DFT results

Zr5N5O2 [C2/m, no. 12], neutral point defect N(i), pure-element reservoirs, 36-atom supercell by LDA (remark: doubtful: it includes the strain energy of another functional's geometry) → defect formation energy 1.4 eV
YHBrI [R3m, no. 160], 2D form, layer number N = 1 by HSE06+D3 → calculated band gap 4.4 eV
Li2MnSiO4 [Pmn21], neutral O vacancy (site 1 of 3), 32-atom cell by AM05+U → net spin moment of the cell 20 μB, largest spin moment on one atom 4.623 μB
Mn2CoNi3Au2N [Fmm2, no. 42] by SevenNet-l3i5 (machine-learned potential) (remark: doubtful: it relaxed to a cell whose proportions differ from the given one's by over 8%) → shear modulus (Hill average) 25.11 GPa, Young's modulus (Hill average) 70.73 GPa, highest zone-centre vibration of the computed cell 635.0 cm⁻¹, energy of mixing from Mn2Ni4Au2N and Mn2Co4Au2N in the I4/mmm structure -0.514 meV/atom, Poisson's ratio (Hill average) 0.408, longitudinal speed of sound in a polycrystal 3.827 km/s
Ti4AuSbN2 [P-6m2, no. 187], neutral point defect Va(N), supercell of 32 atoms by r2SCAN → mean outward shift of the defect site's first shell of neighbours 0.053 Å, largest shift of a host atom 0.084 Å
ScYAsBi [R3m, no. 160] by HSE06 → volume 26 Å³ per atom
Y2Fe2Ga [P2/m, no. 10] by r2SCAN → bulk modulus 89 GPa
CaNi2Ga2 [I4/mmm, no. 139], neutral point defect Va(Ni), supercell of 25 atoms by r2SCAN → mean outward shift of the defect site's first shell of neighbours 0.016 Å, largest shift of a host atom 0.210 Å